DFT results

DFT-HSE06 run on rhombohedral Mg4P2Te (R3m) finished: net magnetic moment μ = 0.00 μB per atom